Simulation summary

Fm-3m Pt(100) on Pnma ZrPtGe(001), fit 2 by r2SCAN+rVV10 => ideal work of separation 4.56 J/m2, closest atomic contact across the interface 2.39 Å, contact potential difference 1.29 eV
Hf-Zr-Ta-Os compound Hf₃Zr₃TaOs₂ (I4mm) by r²SCAN => E_f -0.27 eV atom⁻¹
HfSSe on WSSe by r2SCAN+rVV10 with HSE06 band edges (remark: this method failed a lab check: barrier for holes) => valence-band offset (WSSe minus HfSSe) 0.944 eV
In0.5Ga0.5As0.9375Sb0.0625/Al0.5Ga0.5As0.375Sb0.625 on InP(001) by HSE06 with spin–orbit coupling => conduction-band offset (Al₀.₅Ga₀.₅As₀.₃₇₅Sb₀.₆₂₅ minus In₀.₅Ga₀.₅As₀.₉₃₇₅Sb₀.₀₆₂₅) 1.02 eV, valence-band offset (In₀.₅Ga₀.₅As₀.₉₃₇₅Sb₀.₀₆₂₅ minus Al₀.₅Ga₀.₅As₀.₃₇₅Sb₀.₆₂₅) -0.236 eV, calculated band gap E_g of In₀.₅Ga₀.₅As₀.₉₃₇₅Sb₀.₀₆₂₅ 0.562 eV, calculated band gap E_g of Al₀.₅Ga₀.₅As₀.₃₇₅Sb₀.₆₂₅ 1.34 eV
cubic Li₂Te(111)/cubic CdTe(111)B, fit 2 by r2SCAN+rVV10 => ideal work of separation 0.708 J/m2, closest atomic contact across the interface 2.70 Å, interfacial dipole energy -1.26 eV
tetragonal Ti₅Si₄(001)/chalcopyrite AgInTe₂(001) by r2SCAN+rVV10 (remark: this method failed a lab check: work of separation) => ideal work of separation 2.17 J/m2
orthorhombic CaTiO₃(001)/tetragonal CuGaS₂(110) stack, fit 2 by r2SCAN+rVV10 with HSE06 band edges => valence-band offset (CaTiO₃ minus CuGaS₂) -2.88 eV, conduction-band offset (CaTiO₃ minus CuGaS₂) -1.14 eV
antifluorite Li₂O(111)/fluorite CaF₂(111) stack by r2SCAN+rVV10 with HSE06 band edges => valence-band offset (Li₂O minus CaF₂) 4.43 eV, conduction-band offset (Li₂O minus CaF₂) 1.60 eV
HfO₂(010) (Pbca)/wolframite NiWO₄(120) stack by r2SCAN+rVV10 with HSE06 band edges => valence-band offset (HfO₂ minus NiWO₄) 0.188 eV, conduction-band offset (HfO₂ minus NiWO₄) 2.31 eV
niobium nitride (P6̄m2) by r²SCAN => ρ 8.28 g cm⁻³, E_hull (compound itself excluded from the hull) 12 meV atom⁻¹, crystal binding energy relative to isolated atoms 6.94 eV atom⁻¹, electronic DOS g(E_F) 0.15 per eV per atom [lab value: NbN (NaCl type, Fm-3m): cohesive energy 7.49 eV per atom; NbN (fcc, Fm-3m): density 8.4 g/cm³ (298 K)]
amorphous Al₂O₃ with an Au₃Hf metal gate by r²SCAN (remark: a learned potential made the glass; this method failed a lab check: effective work function on HfO₂) => effective workfunction Φ_eff 4.36 eV
rock-salt CdO(100)/tetragonal Ga₂AsP(100) [zincblende (110)] stack by r2SCAN+rVV10 with HSE06 band edges => valence-band offset (CdO minus Ga₂AsP) -1.69 eV, conduction-band offset (CdO minus Ga₂AsP) -2.58 eV
In0.625Ga0.375As/In0.4375Al0.5625As on InP(001) by HSE06 with spin–orbit coupling => conduction-band offset (In₀.₄₃₇₅Al₀.₅₆₂₅As minus In₀.₆₂₅Ga₀.₃₇₅As) 0.676 eV, valence-band offset (In₀.₆₂₅Ga₀.₃₇₅As minus In₀.₄₃₇₅Al₀.₅₆₂₅As) 0.316 eV, calculated band gap E_g of In₀.₆₂₅Ga₀.₃₇₅As 0.536 eV, calculated band gap E_g of In₀.₄₃₇₅Al₀.₅₆₂₅As 1.53 eV
trigonal Ti₂O(101̄0)/tetragonal SnO₂(101) by r2SCAN+rVV10 (remark: this method failed a lab check: work of separation) => ideal work of separation 6.41 J/m2
R-3m Sr3P2O8(01-15) on I-42d CuGaSe2(103) by r2SCAN+rVV10 => ideal work of separation 0.947 J/m2, closest atomic contact across the interface 1.97 Å, interfacial dipole energy -1.72 eV
cubic SrF₂(110)/ferroelectric orthorhombic ZrO₂(110) by r2SCAN+rVV10 => ideal work of separation 1.30 J/m2, closest atomic contact across the interface 2.09 Å, interfacial dipole energy -1.17 eV